Calculations on a pair made of a missing In atom and a substitutional F impurity at the O site in bixbyite In2O3 (Ia-3) (In sublattice position coordinated by 6 O atoms, mean separation 2.19 Å, total spin magnetization 1 μB (charge state +1), 0 μB (charge state 0)) with r2SCAN (remark: one charge is never the lowest (negative U); a lower electronic state was found; the host also self-traps holes; such energies were too low in their lab check) yield a vertical emission energy for radiative capture of a hole by the defect in charge state 0 of 0.07 eV.

Calculations on a substitutional S impurity at the O site in ordered Hf0.5Zr0.5O2 (Pc) (at an O site coordinated by 2 Hf and 1 Zr (mean distance 2.11 Å), magnetic moment 1 μB in charge state +3 and 0 μB in charge state +2, metastable configuration in charge state +3) with DD-r²SCAN (remark: one charge is never the lowest (negative U); such values missed their lab check) yield a vertical transition energy for radiative electron capture, initial charge state +3 of 4.15 eV.